Calculated properties

Within transition-state theory on optB88-vdW//r2SCAN+rVV10 (no better than guessing on published processes), the initial uptake of bis(ethylcyclopentadienyl)ruthenium after the inhibitor acetic acid (100 Pa; a full layer wherever it stays) on bare Cu(111) surface versus a methylated amorphous SiO2 surface used to model SiOCH, with 2.8 Si-CH3 and 1.4 OH per nm² (partial pressure of the precursor: 10 Pa) (remark: r2SCAN+rVV10 missed its lab check on sticking probabilities; first steps on ideal surfaces, not a film's selectivity; one patch of a glass that a learned potential made; the slab may have a lower form; this approach missed its lab check on selectivity; uptake on Cu(111) is rough) is found to have a log10 of the uptake selectivity for Cu(111) over SiOCH (ratio of rates) at 150 °C of -22.0, a log10 of the uptake selectivity for Cu(111) over SiOCH (ratio of rates) at 250 °C of -18.7 and a log10 of the uptake selectivity for Cu(111) over SiOCH (ratio of rates) at 350 °C of -16.4.